DFT results

r2SCAN+U gives Tl2CuAuO2 (F222, no. 22) a shear elastic modulus of 10 GPa and a Young's modulus E of 26 GPa.

r²SCAN gives HfTaCN (P4/mmm, no. 123) a shear elastic modulus of 196 GPa and a Young's modulus E of 484 GPa.

r²SCAN gives BaLa2O2F4 (I4/mmm) a shear elastic modulus of 42 GPa and a Young's modulus E of 110 GPa.

r²SCAN predicts that Be2SeS (P-4m2, no. 115) has a shear elastic modulus of 63 GPa and a Young's modulus E of 153 GPa.

r²SCAN gives Pr4Zn3Si5 (P-6m2, no. 187) a shear elastic modulus of 69 GPa.

r²SCAN predicts that (H3O)2TeCl6 (R-3, no. 148) has a shear elastic modulus of 5 GPa and a Young's modulus E of 12 GPa.

r2SCAN+rVV10 predicts that AgBiSnS3 (P3m1, no. 156) has a shear elastic modulus of 15 GPa and a Young's modulus E of 42 GPa.

r²SCAN predicts that Ti2VWC4 (P2/m, no. 10) has a shear elastic modulus of 224 GPa and a Young's modulus E of 541 GPa.

r²SCAN gives BiPSe3 (R3c, no. 161) a shear elastic modulus of 8 GPa and a Young's modulus E of 21 GPa.

r2SCAN+rVV10 gives Bi2SnS4 (P6_3mc, no. 186) a shear elastic modulus of 22 GPa and a Young's modulus E of 55 GPa.

r²SCAN predicts that ZnCo2S4 (Fd-3m) has a shear elastic modulus of 63 GPa and a Young's modulus E of 160 GPa.

r2SCAN+rVV10 predicts that Y2Mg2Ru (I4/mmm, no. 139) has a shear elastic modulus of 32 GPa and a Young's modulus E of 81 GPa.